r2SCAN+rVV10//rev-vdW-DF2 predicts that the N2O* → N2* + O* step on the (0001) facet of Ru precovered with 1.3 DMPD per nm² (1.59 nm² cell, dmpd: 2,4-dimethylpentadienyl) (remark: not checked against measurements) has a reaction energy with each species adsorbed separately of -2.75 eV.

rev-vdW-DF2 predicts that the reaction Pt(cod)* → Pt(cyclo[CH2CH2CHCHCH2CHCHCH])* + H* on Pt(111) (cod: 1,5-cyclooctadiene) (remark: this method puts whole depositions too far uphill) has a reaction energy with each species adsorbed separately of 0.28 eV.

r2SCAN+rVV10//rev-vdW-DF2 gives the surface reaction BHBr2_ads → BBr2_ads + H_ads on single-crystal W(110) (remark: not checked against measurements) a reaction energy with each species adsorbed separately of -0.17 eV.

r2SCAN+rVV10 predicts that the reaction Si-OH + HBr → Si-Br + H2O of one molecule with one Si-OH bond in amorphous SiO2 with one OH group to six Si (modelled as Si36O75H6) (at one 1.61 Å bond picked as typical, with the attacked Si bonded to 4 O, and the leaving O to 1 H and 1 Si at an angle of 120° to the bond) (remark: this method missed its lab check on reaction energies; the glass is a bond-switching model) has an energy change on reaction (starting from the free gas and the empty glass, by-product lost to the gas phase, negative if energetically favoured) of 0.44 eV.

r2SCAN+rVV10//rev-vdW-DF2 gives the reaction Al(N(CH3)2)2I* → Al(N(CH3)2)I* + N(CH3)2* on Al/Cu-terminated θ-CuAl2(101) (remark: this method puts whole depositions too far uphill) a reaction energy with each species adsorbed separately of 0.03 eV.

HSE06-D3(BJ)//r2SCAN+rVV10 predicts that the reaction N-AlCl2* + NH3 + NH3 → N-AlCl(NH2)* + NH3·HCl (co-reactant's ligand exchange; following N-H* + AlCl3 → N-AlCl2* + HCl; the grafted Al is bonded to one N and two NH2 of the surface) on β-Si3N4(0001), surface coverage 6.0 NH2 nm⁻² and 6.0 NH nm⁻² (surface supercell of 1.50 nm²) (remark: not checked against measurements; other bonds change too) has a ΔE_rxn from the separated reactants to the adsorbed products, prior to desorption of -0.56 eV.

rev-vdW-DF2 gives acac* → CH3C(O)CC(CH3)O* + H* on Co/Si-terminated CoSi2(110) (acac: acetylacetonate) (remark: not checked against measurements; the surface itself rearranges) a reaction energy with each species adsorbed separately of 0.21 eV.

RPBE//r2SCAN+rVV10 gives the etch step (*Ge)SiCl3 + Cl(g) → *Ge• + SiCl4(g) (Cl• breaking the last Si-Ge back bond, from the Si side) on Ge(111) with one H on each top Ge atom (cell area 1.25 nm²) (remark: not checked against measurements; its electronic state is in doubt; without the halogen atom's spin-orbit coupling) a reaction energy from the separated reactants to the separated products of -2.57 eV and a ΔE_rxn (separated reactants → adsorbed products, before desorption) of -2.40 eV.